DFT results

PET-MAD-S 1.6+D3(BJ) (machine-learned potential) predicts that neutral Sb_{P} (site 1 of 5) in ordered InP0.625Sb0.375 [Cm] (32-atom host supercell, chemical potentials taken from the elemental phases) has a formation energy of 0.50 eV.
optB86b-vdW predicts that neutral As_{i} in Al2Ga3As3Sb2 [Imm2] (30-atom host supercell, chemical potentials taken from the elemental phases) (remark: doubtful: it includes the strain energy of another functional's geometry) has a formation energy of 2.70 eV.
r²SCAN+rVV10 gives neutral Vac_{Sc} (14-fold site) in Ga2NiSc6 [P-62m] (27-atom host supercell, chemical potentials taken from the elemental phases) a formation energy of 2.46 eV.
vdW-DF2 gives neutral Vac_{Co} in Al3CoMn2 [P4/mmm] (24-atom host supercell, chemical potentials taken from the elemental phases) (remark: doubtful: it includes the strain energy of another functional's geometry) a formation energy of 0.97 eV.